ScTiGe (space group I4/mmm, No. 139); r2SCAN; enthalpy of formation -0.78 eV/atom
Sr₂CoO₄ (space group Pmmn, No. 59); r²SCAN+U; enthalpy of formation -2.27 eV/atom
colusite Cu₁₃Ge₃MoS₁₆; r2SCAN; enthalpy of formation -0.45 eV/atom
EuZrS₃ (space group Pnma, No. 62); r2SCAN; enthalpy of formation -2.10 eV/atom
AgCrHfS4 (space group P2/m); r2SCAN; enthalpy of formation -1.17 eV/atom
TlPb2PuBr8 (space group P2/m); r²SCAN+U; enthalpy of formation -1.33 eV/atom
Ca₂MgBi₂ (space group P2₁/c, No. 14); r²SCAN+rVV10; enthalpy of formation -0.87 eV/atom
TlSmSnBr₆ (space group P312, No. 149); r²SCAN+rVV10; enthalpy of formation -1.41 eV/atom
K₃TmF₆ (space group P2₁/c, No. 14); r2SCAN; enthalpy of formation -3.62 eV/atom
GdDyCu₂O₂Se₂ (space group P4mm, No. 99); r2SCAN; enthalpy of formation -2.18 eV/atom
NiCr₂Te₄ (space group Fd3̄m, No. 227); r2SCAN; enthalpy of formation -0.35 eV/atom
C10H18Cu3N4O16P4 (space group P-1); r²SCAN+rVV10; enthalpy of formation -0.84 eV/atom
Sc₄BiSb₂Se (space group P2/m, No. 10); r2SCAN; enthalpy of formation -1.21 eV/atom
CaRh₂In (space group P4/mmm, No. 123); r2SCAN; enthalpy of formation -0.48 eV/atom
CoV₅O₁₂ (space group P1, No. 1); r²SCAN+U; enthalpy of formation -2.26 eV/atom
NiAu₆Zn (space group P4/mmm, No. 123); r2SCAN; enthalpy of formation -0.01 eV/atom
Nb₂Rh₃Ir₃ (space group Pmmm, No. 47); r2SCAN; enthalpy of formation -0.63 eV/atom
CaLaAu (space group I4mm, No. 107); r2SCAN; enthalpy of formation -0.55 eV/atom
Sr₂Pd₃AlSn₄ (space group P4̄m2, No. 115); r2SCAN; enthalpy of formation -0.67 eV/atom
La₂Ru₂Si₂C (space group C2/m, No. 12); r2SCAN; enthalpy of formation -0.78 eV/atom
PtOF₂ (space group Pca2₁, No. 29); r²SCAN+rVV10; enthalpy of formation -1.12 eV/atom
Pd₇InSb₂As₂ (space group I4/mmm, No. 139); r2SCAN; enthalpy of formation -0.40 eV/atom
Y₈RhIn₃ (space group P6₃mc, No. 186); r2SCAN; enthalpy of formation -0.57 eV/atom
Ni₅Te₄ (space group I4/m, No. 87); r2SCAN; enthalpy of formation -0.12 eV/atom